Computed values

Formula  Space group  Functional  Remark  Intrinsic electron or hole concentration at 600 K [cm⁻³]  Intrinsic electron or hole concentration at 900 K [cm⁻³]
Mo1 N2  #194  r2SCAN+SOC  The undoped crystal's own electrons and holes change the coefficient by 10 μV/K or more up to 10¹⁸ per cm³ at 900 K, and the second set's often at heavier doping and lower temperature too. Those values hang on the gap, and on giving electrons and holes the same relaxation time. r2SCAN usually makes a gap too narrow. HSE06 gives these bands a gap of 1.50 eV  2.4e+15  2.2e+17
ordered In0.5Al0.5Sb  #122  r2SCAN+SOC  The undoped crystal's own electrons and holes change the coefficient by 10 μV/K or more up to 10¹⁸ per cm³ at 900 K, and the second set's often at heavier doping and lower temperature too. Those values hang on the gap, and on giving electrons and holes the same relaxation time. r2SCAN usually makes a gap too narrow. HSE06 gives these bands a gap of 1.15 eV  2.6e+15  1.3e+17